{"formula": "alpha-Ga2O3", "sg": "R-3c", "case": "interstitial Ni, charge +2, 2 unpaired electrons, no free-carrier scattering, 1e20 defects/cm³", "xc": "r2SCAN + T-matrix and Boltzmann transport", "remark": "this method missed its lab check on dopants that give free carriers; the defect's scattering is probably a little low; leaves out scattering by the defect's spin or reorientation", "lattice thermal conductivity at 300 K (perpendicular to c) [W/(m K)]": 13.1, "lattice thermal conductivity at 300 K (along c) [W/(m K)]": 13.9}
{"formula": "gaseous RuCp(allyl)(CO)", "case": "name: (allyl)(carbonyl)(cyclopentadienyl)ruthenium", "xc": "binary-encounter-Bethe (BEB) theory on G0W0 levels//ωB97X-D3(BJ)", "remark": "not checked against measurements", "total electron-impact ionization cross section at 8 eV [Å²]": 0.0431, "total electron-impact ionization cross section at 10 eV [Å²]": 1.16, "total electron-impact ionization cross section at 12 eV [Å²]": 2.92, "total electron-impact ionization cross section at 15 eV [Å²]": 6.08, "total electron-impact ionization cross section at 20 eV [Å²]": 12.4, "total electron-impact ionization cross section at 30 eV [Å²]": 21.4}
{"formula": "C", "sg": "Fd-3m", "case": "O on C's site next to a vacancy of C, net spin 0 μB at charge +2 and 1 μB at charge +1", "xc": "r2SCAN meta-GGA", "remark": "may be a broken-symmetry spin state; one charge would lose its carrier to a band; such values missed their lab check", "relaxation energy (charge +2, from the geometry of charge +1) [eV]": 0.11, "Huang Rhys factor (charge +2, from the geometry of charge +1)": 1.3, "effective phonon energy (charge +2, along the +2/+1 configuration coordinate) [meV]": 85, "relaxation energy (charge +1, from the geometry of charge +2) [eV]": 0.11, "Huang Rhys factor (charge +1, from the geometry of charge +2)": 1.3, "effective phonon energy (charge +1, along the +2/+1 configuration coordinate) [meV]": 88}
{"formula": "restructured amorphous SiO2 surface bearing free OH groups following uptake of 4.1 HCl per nm²", "case": "surface unit cell of 1.45 nm²", "xc": "rev-vdW-DF2//r2SCAN+rVV10", "remark": "a rebuilt layer, which a real surface needn't reach; one patch of a glass that a learned potential made", "shift of the vacuum level from the unmodified surface (against the potential deep in the slab) [eV]": 0.56}
{"formula": "Ir(111) with no preadsorbed species", "case": "band of the wag of CH2 bonded to two C (2 modes per cell) at the reacting site after the step Ru(EtCp)2 → C14H17Ru* + H* (Ru(EtCp)2 dissociates at a C-H bond of an ethyl's CH3), 1.0 nm² supercell", "xc": "r2SCAN+rVV10", "remark": "such values missed their lab check in r2SCAN+rVV10; the product may have lower forms", "harmonic wavenumber (intensity-weighted mean) [cm-1]": 1310}
{"formula": "tetragonal rutile SnO2", "case": "cadmium-for-tin substitution, total magnetization (μB): 1 for q = -1, 0 for q = -2", "xc": "r2SCAN meta-GGA", "remark": "from an extrapolated curve; such barriers missed their lab check, and real ones can be far lower", "classical capture barrier from the configuration-coordinate curves (hole capture at charge -2) [eV]": 0.07}
{"formula": "amorphous In-Zn-O with In:Zn = 2:1", "case": "O atom (of a hydroxyl; neighbours Zn at 1.91 Å (which has 4 O), In at 2.30 Å (6 O); H at 0.976 Å; 0.98 Å from the defect) at interstitial H (charge +1; as a hydroxyl; nearest metals Zn at 2.4 Å, In at 2.6 Å, In at 2.8 Å, In at 2.9 Å and In at 3.0 Å)", "xc": "LAK on r2SCAN geometries", "remark": "such values missed their lab check; a learned potential made the glass; the structure isn't a minimum in HSE06; the sign means little, as η is near 1", "quadrupole coupling C_Q of ¹⁷O [MHz]": 5.74, "field-gradient asymmetry η": 0.92}
{"formula": "4H-SiC(000-1), with one H on each top C atom, after replacing 3.1 H per nm² by I", "case": "0.98 nm² cell", "xc": "r2SCAN+rVV10", "remark": "on the hexagonally stacked one of this polytype's two terraces", "mean Bader charge before the modification (surface C bonded to 1 I of the added atoms) [e]": -2.19, "mean Bader charge after the modification (surface C bonded to 1 I of the added atoms) [e]": -2.22, "mean length of the intact back bonds to Si before the modification (surface C bonded to 1 I of the added atoms) [Å]": 1.873, "mean length of the intact back bonds to Si after the modification (surface C bonded to 1 I of the added atoms) [Å]": 1.884}
{"formula": "amorphous In-Ga-O with In:Ga = 1:2", "case": "Ga atom (bonded to 5 O at 1.86 to 1.96 Å), sample 8, generated by quenching, no defect introduced", "xc": "r2SCAN with semicore states", "remark": "such values missed their lab check; a learned potential made the glass", "quadrupole coupling C_Q of ⁷¹Ga [MHz]": 18.3}
{"formula": "SiH2Cl2 adsorbed on Si-terminated Mo3Si(110) precovered with 17.7 Mo per nm²", "case": "1.35 nm² surface supercell", "xc": "rev-vdW-DF2", "remark": "an adsorbed state may be short-lived; it may split as it lands", "shortest bond from adsorbate Cl to surface Mo [Å]": 2.58, "longest Cl-Si bond length within the adsorbate [Å]": 2.15, "Si-H bond length within the adsorbate [Å]": 1.49}
{"formula": "Ge", "sg": "Fd-3m", "case": "ordered alloy with Bi on 1 of 16 Ge sites, neutral Ge15Bi cell of symmetry F-43m, in tension along [111], other stresses relaxed", "xc": "r2SCAN meta-GGA", "remark": "not checked against measurements; the structure may change to another form before the highest stress; earlier instabilities weren't tested", "ideal tensile strength (first peak of the true stress) [GPa]": 11.2, "engineering tensile strain at the peak stress [%]": 17.5, "change in the ideal tensile strength from the pure host's [%]": -22.9}
{"formula": "first intermediate in H3PO4-induced Sc–O bond rupture in water for a Sc(OH)F(H2O)–OSc(OH)2(H2O) cluster representing Sc2O3", "case": "3 further explicit waters, etchant at 1 mol/L, a path on which the metal first binds the new group; at this point: with the bond whole and a new group other than water on the metal", "xc": "ωB97M-V/SMD//B3LYP-D4", "Sc-O Wiberg bond order (bond to the leaving group)": 0.46}
{"formula": "amorphous In-Zn-O with In:Zn = 1:5", "case": "O atom (neighbours Zn at 1.94 Å (which has 4 O), Zn at 1.95 Å (4 O), In at 2.11 Å (5 O); 3.9 Å from the defect) at an O vacancy (charge 0; the missing O was bonded to 1 In and 3 Zn; nearest metals Zn at 1.6 Å, Zn at 2.1 Å, Zn at 2.3 Å, In at 2.6 Å and Zn at 3.3 Å)", "xc": "r2SCAN with a full core hole", "remark": "such values missed their lab check; a learned potential made the glass", "shift of the onset of the O K-edge absorption (relative to the same atom without the defect) [eV]": -0.46, "shift of the centroid of the O K-edge absorption (relative to the same atom without the defect) [eV]": 0.17}
{"formula": "Ta", "sg": "Im-3m", "case": "interstitial B, most stable site, B next to 6 Ta, B taken from B2H6 with release of H2", "xc": "r2SCAN+rVV10 on rescaled r2SCAN geometries", "remark": "the same calculation in r2SCAN missed its lab check on heats of solution", "solution energy (without zero-point energy) [eV]": -0.02, "solution energy (with zero-point energy from r2SCAN) [eV]": -0.34}
{"formula": "hexagonal GaN", "case": "defect pair of a manganese-for-gallium substitution and a phosphorus-for-nitrogen substitution, charge +2, spin 1, about C3v symmetry, nucleus: Ga with 4 N at 1.92 to 2.04 Å, 3.25 Å from the atom with the most spin, mean of 6 alike", "xc": "HSE06 hybrid DFT", "quadrupole coupling eQVzz/h of ⁶⁹Ga [MHz]": 28.6, "field-gradient asymmetry η": 0.17, "net spin on the atom (in its Voronoi cell) [electrons]": 0.006, "net s spin on the atom (in its PAW sphere) [electrons]": 0.003, "net p spin on the atom (in its PAW sphere) [electrons]": 0.004, "net d spin on the atom (in its PAW sphere) [electrons]": -0.001}
{"formula": "amorphous mixed oxide of indium, gallium and zinc in the atomic proportions 1:1:4", "case": "Zn atom (with a share of the trapped electrons; neighbours O at 2.00, 2.01 and 2.03 Å; nearest metal Zn at 2.61 Å; 1.9 Å from the defect) at an O vacancy (charge 0; the missing O was bonded to 4 Zn; nearest metals Zn at 1.6 Å, Zn at 1.9 Å, Zn at 1.9 Å, Zn at 3.0 Å and In at 3.6 Å)", "xc": "LAK ΔSCF on r2SCAN geometries", "remark": "not checked against measurements; a learned potential made the glass", "core-level Zn 2p binding-energy shift (relative to its element's mean in the defect-free film) [eV]": -0.02}
{"formula": "aqueous oxidation of the Si-H bond of SiH(CH3)2-H (a cluster model of hydrogen-rich SiC or SiCO) by peracetic acid", "case": "3 extra explicit waters, c(etchant) = 1 mol/L, oxidation in one step", "xc": "ωB97M-V/SMD//B3LYP-D4", "remark": "this method missed its lab check; probably too high, as this functional overestimates saddles with a long O-O bond", "Gibbs energy of the transition state relative to the separated reactants (Si-O forms, H-O forms, Si-H breaks, O-O breaks and 2 H transfers, 25 °C) [kJ/mol]": 136.7}
{"formula": "TiRu", "sg": "Pm-3m", "case": "magnesium diffusion via vacancies, on the Ru sublattice, in a pair with one Ru vacancy", "xc": "optB86b-vdW on r2SCAN geometries", "remark": "not checked against measurements", "solute-vacancy binding energy (positive if they attract) [eV]": 0.06}
{"formula": "amorphous HfO2 film on amorphous Al2O3", "case": "O atom (bonded to 3 Al at 1.78 to 1.93 Å; 4.3 Å from the defect's centre; 5.1 Å into the amorphous Al2O3 from the other interface) at an O vacancy (charge +2; 4.2 Å into the amorphous Al2O3 from the interface) in a stack", "xc": "r2SCAN ΔSCF on HSE06 geometries", "remark": "atoms' shifts narrowly missed their lab check; one small model of the interface; includes a wider rearrangement of the stack", "core-level O 1s binding-energy shift (relative to the same atom without the defect) [eV]": 1.80}
{"formula": "Rh", "sg": "Fm-3m", "case": "self-supporting film (orientation (110), thickness 2.96 nm), 22-atomic-layer film with current flowing along [001] at 300 K", "xc": "RPBE on rescaled r2SCAN geometries", "remark": "not checked against measurements; functionals differ widely on its moments", "ballistic conductance per width [G₀/nm]": 57.5, "ballistic conductance per cross-sectional area [×10¹⁵ S/m²]": 1.49, "ratio to the bulk's ballistic conductance per area": 0.639, "ratio to the bulk's conductivity (at the same constant relaxation time)": 0.415}
{"formula": "amorphous mixed oxide of indium, gallium and zinc in the atomic proportions 1:3:6", "case": "Zn atom (bonded to 4 O; to 5 O without the defect; 2.76 Å from the defect) at interstitial H (charge -1; as a hydroxyl; nearest metals Zn at 2.6 Å, Zn at 2.6 Å, Zn at 2.6 Å, Ga at 2.6 Å and Zn at 2.8 Å)", "xc": "HSE06 on r2SCAN geometries", "remark": "such values missed their lab check; a learned potential made the glass; it may ionize in a larger cell; metals trap two of the electrons, and in HSE06 such forms are almost never as stable as charge +1; includes a lasting rearrangement of the glass; the sign means little, as η is near 1", "quadrupole coupling C_Q of ⁶⁷Zn [MHz]": 21.3}
{"formula": "alpha-phase Al2O3 with a clean exposed (1-102) plane", "case": "ordered monolayer of the phosphonic acid C10H6F17O3P (R-PO(OH)2 → RPO3H* + H*, R = 1H,1H,2H,2H-perfluorodecyl, H* on a surface anion), grafting density 2.74 molecules/nm², 2 per simulation cell", "xc": "optB88-vdW on rev-vdW-DF2 geometries", "remark": "not checked against measurements; protons moved, so the layer isn't quite the equation's product", "reaction energy per molecule (from the uncoated surface and the gas, negative if favourable) [eV]": -5.22}
{"formula": "antiferrodistortive TiSrO3", "case": "defect pair of a sodium-for-strontium substitution and a sodium-for-strontium substitution, charge -1, spin 1/2, about C1 symmetry, nucleus: Sr with 12 O at 2.59 to 2.93 Å, 2.79 Å from the atom with the most spin", "xc": "DD-PBE0 on HSE06 geometries", "remark": "this charge is never the stable one; some of the distortion may be the host's own; the isotropic part lacks core polarization", "isotropic ⁸⁷Sr hyperfine coupling a [MHz]": 2.81, "axial ⁸⁷Sr hyperfine coupling b (A∥ = a + 2b) [MHz]": -0.13}
{"formula": "gas-phase ion-pair formation e⁻ + Ti(NHMe)(NMe2)3 → Ti(NMe2)3⁺ + NHMe⁻ + e⁻", "xc": "PBE0-D3(BJ)//ωB97X-D3(BJ)", "remark": "not checked against measurements", "thermochemical threshold energy at 0 K [eV]": 8.78}